First-principles data

DFT-LDA run on rock-salt LaSe [Fm-3m] finished: c44 = 12.78 GPa, isotropic Poisson ratio (VRH) = 0.329, polycrystalline P-wave velocity = 4.342 km/s, transverse sound velocity v_t of the polycrystalline aggregate = 2.192 km/s, Debye temperature from elastic constants = 244.1 K [experiment: Debye temperature = 231 K (NaCl type, calorimetric, from specific heat at helium temperatures)]